Computed values

mTASK run on BiAs3Se6 (P21/m) finished: calculated band gap = 1.03 eV
LDA run on SrAlB₂O₆ (R-3) finished: calculated band gap = 0.00 eV
r2SCAN run on Ti₂NbMn₃ (P4/mmm), uniaxially strained by -2.25% along [001] finished: calculated band gap = 0.00 eV
PBEsol+DMFT run on MoCrIr6 (P4/mmm), -4.5% uniaxial strain along [100], other dimensions held finished: calculated band gap = 0.00 eV
GW (G0W0@r2SCAN) run on YNbSe₄ (I4₁/a) finished: calculated band gap = 1.29 eV
HSE06 run on MgCd3Te4 (R3m) finished: calculated band gap = 1.82 eV
HSE06 run on MnSn₂TaO₈ (Cmmm) (remark: doubtful) finished: calculated band gap = 1.73 eV
GW (G0W0@PBE) run on CS14 (R-3m) finished: calculated band gap = 4.18 eV